{"formula": "Ti3NbN4", "sg": "P63/mmc", "xc": "DFT (PBEsol)", "logarithmic average phonon frequency ω_log [meV]": 35.5, "defect-free London length λ_L [nm]": 60, "coherence length ξ of the defect-free superconductor [nm]": 24, "superconducting gap variation over the Fermi surface [%]": 44, "λ × mean-squared phonon energy [meV²]": 1408}
{"formula": "Tc5Si3", "sg": "I4/mcm", "xc": "DFT (PBEsol)", "logarithmic average phonon frequency ω_log [meV]": 16.8, "defect-free London length λ_L [nm]": 94, "coherence length ξ of the defect-free superconductor [nm]": 12, "superconducting gap variation over the Fermi surface [%]": 34, "λ × mean-squared phonon energy [meV²]": 405}
{"formula": "ZrNb7", "sg": "Im-3m", "xc": "DFT (PBEsol)", "logarithmic average phonon frequency ω_log [meV]": 12.2, "defect-free London length λ_L [nm]": 38, "coherence length ξ of the defect-free superconductor [nm]": 14, "superconducting gap variation over the Fermi surface [%]": 17, "λ × mean-squared phonon energy [meV²]": 350}
{"formula": "TiNb4MoSn2", "sg": "P-4m2", "xc": "DFT (PBEsol)", "logarithmic average phonon frequency ω_log [meV]": 14.8, "defect-free London length λ_L [nm]": 110, "coherence length ξ of the defect-free superconductor [nm]": 4, "superconducting gap variation over the Fermi surface [%]": 42, "λ × mean-squared phonon energy [meV²]": 486}
{"formula": "NiAlSi", "sg": "P42/mmc", "case": "spin-orbit: if heavy", "xc": "DFT (r2SCAN)", "logarithmic average phonon frequency ω_log [meV]": 28.6, "r2SCAN λ⟨ω²⟩ with spin-orbit correction where applied [meV²]": 265}
{"formula": "Ti2Nb2C3Cl2", "sg": "P-3m1", "xc": "DFT (PBEsol)", "logarithmic average phonon frequency ω_log [meV]": 28.9, "defect-free London length λ_L [nm]": 69, "coherence length ξ of the defect-free superconductor [nm]": 219, "superconducting gap variation over the Fermi surface [%]": 32, "λ × mean-squared phonon energy [meV²]": 770}
{"formula": "Ti4SiN3", "sg": "R-3m", "xc": "DFT (r2SCAN)", "logarithmic average phonon frequency ω_log [meV]": 32.7, "intrinsic London penetration depth calculated with r²SCAN [nm]": 64, "r2SCAN superconducting coherence length in the clean limit [nm]": 79, "superconducting gap variation over the Fermi surface (r2SCAN) [%]": 53, "λ⟨ω²⟩ (r2SCAN) [meV²]": 977}
{"formula": "Fr2Rb2Se", "sg": "R-3m", "xc": "DFT (PBEsol)", "logarithmic average phonon frequency ω_log [meV]": 2.7, "λ × mean-squared phonon energy [meV²]": 5}
{"formula": "La4As3", "sg": "I4/mmm", "xc": "DFT (r2SCAN)", "logarithmic average phonon frequency ω_log [meV]": 9.6, "intrinsic London penetration depth calculated with r²SCAN [nm]": 95, "r2SCAN superconducting coherence length in the clean limit [nm]": 510, "superconducting gap variation over the Fermi surface (r2SCAN) [%]": 196, "λ⟨ω²⟩ (r2SCAN) [meV²]": 59}
{"formula": "Ho4Sb3", "sg": "I-43d", "xc": "DFT (r2SCAN)", "logarithmic average phonon frequency ω_log [meV]": 9.6, "intrinsic London penetration depth calculated with r²SCAN [nm]": 104, "r2SCAN superconducting coherence length in the clean limit [nm]": 135, "superconducting gap variation over the Fermi surface (r2SCAN) [%]": 32, "λ⟨ω²⟩ (r2SCAN) [meV²]": 75}
{"formula": "Mg3B4O", "sg": "R-3m", "xc": "DFT (PBEsol)", "logarithmic average phonon frequency ω_log [meV]": 61.1, "defect-free London length λ_L [nm]": 50, "coherence length ξ of the defect-free superconductor [nm]": 61, "superconducting gap variation over the Fermi surface [%]": 156, "λ × mean-squared phonon energy [meV²]": 2711}
{"formula": "Al4Ge2SiBS4", "sg": "P3m1", "case": "spin-orbit: if heavy", "xc": "DFT (r2SCAN)", "logarithmic average phonon frequency ω_log [meV]": 17.5, "r2SCAN λ⟨ω²⟩ with spin-orbit correction where applied [meV²]": 314}
{"formula": "Tc2CuIn8", "sg": "P4/mmm", "xc": "DFT (PBEsol)", "logarithmic average phonon frequency ω_log [meV]": 12.1, "defect-free London length λ_L [nm]": 78, "coherence length ξ of the defect-free superconductor [nm]": 425, "superconducting gap variation over the Fermi surface [%]": 131, "λ × mean-squared phonon energy [meV²]": 112}
{"formula": "Be4ZnSiC4", "sg": "P-4m2", "xc": "DFT (r2SCAN)", "logarithmic average phonon frequency ω_log [meV]": 35.4, "intrinsic London penetration depth calculated with r²SCAN [nm]": 66, "r2SCAN superconducting coherence length in the clean limit [nm]": 26, "superconducting gap variation over the Fermi surface (r2SCAN) [%]": 41, "λ⟨ω²⟩ (r2SCAN) [meV²]": 2020}
{"formula": "ScTiAl6", "sg": "Fm-3m", "case": "spin-orbit: if heavy", "xc": "DFT (r2SCAN)", "logarithmic average phonon frequency ω_log [meV]": 28.1, "r2SCAN λ⟨ω²⟩ with spin-orbit correction where applied [meV²]": 247}
{"formula": "BaAg3AlSi", "sg": "P-6m2", "xc": "DFT (PBEsol)", "logarithmic average phonon frequency ω_log [meV]": 7.3, "defect-free London length λ_L [nm]": 58, "coherence length ξ of the defect-free superconductor [nm]": 108, "superconducting gap variation over the Fermi surface [%]": 76, "λ × mean-squared phonon energy [meV²]": 165}